compound & symmetry & system & method & remark & result \\
\hline
m-ZrO₂ & - & point defect Tc_Zr, net spin 2 μB at charge -3 and 1 μB at charge -4, in a metastable form at charge -3 & HSE06 & one charge is never the lowest (negative U); the carrier changes its orbital on the way; one vibration describes it poorly; from an extrapolated curve; such barriers missed their lab check, and real ones can be far lower & classical capture barrier from the configuration-coordinate curves (electron capture at charge -3) 0.47 eV \\
alpha-quartz SiO₂ & - & point defect Bᵢ, net spin 0 μB at charge -1 and 1 μB at charge -2, in a metastable form at charge -2 & DD-r2SCAN & such barriers missed their lab check, and real ones can be far lower & classical capture barrier from the configuration-coordinate curves (electron capture at charge -1) 0.00 eV; Marcus capture barrier (electron capture at charge -1) 0.00 eV \\
wurtzite AlN & P63mc & Tc on Al's site, net spin 0 μB at charge 0 and 1 μB at charge -1, in a metastable form at charge -1 & HSE06 & from an extrapolated curve; such barriers missed their lab check, and real ones can be far lower & classical capture barrier from the configuration-coordinate curves (electron capture at charge 0) 0.11 eV \\
monoclinic Ga₂O₃ & - & point defect P_O, on the O site with 3 Ga neighbours at a mean 1.91 Å, net spin 0 μB at charge +1 and 1 μB at charge 0, in a metastable form at charge +1 & HSE06 & a lower electronic state was found; one charge is never the lowest (negative U); one vibration describes it poorly; from an extrapolated curve; such barriers missed their lab check, and real ones can be far lower & classical capture barrier from the configuration-coordinate curves (electron capture at charge +1) 0.36 eV; Marcus capture barrier (electron capture at charge +1) 0.16 eV \\
wurtzite GaN & P6₃mc, #186 & (S_N–O_N) defect complex, net spin 1 μB at charge +1 and 0 μB at charge 0 & HSE06 & one charge is never the lowest (negative U); the pair isn't bound at some charges; one vibration describes it poorly; such barriers missed their lab check, and real ones can be far lower & classical capture barrier from the configuration-coordinate curves (electron capture at charge +1) 0.19 eV; classical capture barrier from the configuration-coordinate curves (hole capture at charge 0) 0.97 eV \\
diamond cubic Si & Fd3̄m, #227 & (Se_Si–In_Si) defect complex, net spin 0 μB at charge +1 and 1 μB at charge 0 & r2SCAN & from an extrapolated curve; such barriers missed their lab check, and real ones can be far lower & classical capture barrier from the configuration-coordinate curves (electron capture at charge +1) 0.12 eV \\
tetragonal GeO₂ & - & point defect N_O, net spin 0 μB at charge +5 and 1 μB at charge +4, in a metastable form at charge +4 & DD-r2SCAN & it has rearranged away from the named sites; the same atoms are lower as another defect; an unsure charge correction; from an extrapolated curve; such barriers missed their lab check, and real ones can be far lower & classical capture barrier from the configuration-coordinate curves (electron capture at charge +5) 0.04 eV; Marcus capture barrier (electron capture at charge +5) 0.02 eV; Marcus capture barrier (hole capture at charge +4) 0.40 eV \\
hexagonal La₂O₃ & - & point defect N_O, net spin 1 μB at charge 0 and 0 μB at charge -1 & HISS & such barriers missed their lab check, and real ones can be far lower & classical capture barrier from the configuration-coordinate curves (electron capture at charge 0) 1.01 eV; Marcus capture barrier (electron capture at charge 0) 1.03 eV \\